First-principles data

PBEsol run on orthorhombic Li₅PS₄Cl₂ (Amm2) finished: D_calc = 2.029 g/cm³, mean distance to the closest neighbouring atom = 2.218 Å, unit-cell edge length a = 7.132 Å, b = 10.27 Å, lattice parameter c = 5.917 Å, mean first-shell distance ⟨R⟩ for the Li site = 2.431 Å
PBE+SOC run on hexagonal InSn₂N (P6₃/mmc) (remark: doubtful: it includes the strain energy of another functional's geometry) finished: ΔE_f = 0.31 eV per atom
PBE run on monoclinic VTaO₅ (P2₁/m), +2% (100) biaxial strain, out-of-plane dimension fixed finished: mean distance to the closest neighbouring atom = 1.820 Å, shortest V–X distance (X in the first shell) = 1.605 Å, maximum distance from V to its first-shell neighbors = 2.038 Å
RPBE run on YScSi2O7 (C2), +1.6% biaxial strain in the (100) plane finished: calculated band gap E_g = 4.77 eV
PBEsol run on trigonal ordered Al₀.₈₇₅Ga₀.₁₂₅N (P3m1) finished: effective mass of electrons = 0.31 m_e
HSE06@PBE run on InGa5N6 (Cm), +4.5% biaxial strain in the (001) plane, other dimensions held finished: calculated smallest valence-to-conduction band gap at the same k-point = 1.821 eV
PBE+D3(BJ) run on trigonal dicalcium nitride hydride (P3̄m1), at the lattice parameters of Ca₂NF finished: calculated smallest valence-to-conduction band gap at the same k-point = 1.818 eV
PBEsol run on rhombohedral InBAsSb (R3m), under 3 GPa finished: density of electronic states g(E) within roughly 0.2 eV on either side of the Fermi level = 0.331 states/eV per atom, average v_F = 9.339 10⁵ m/s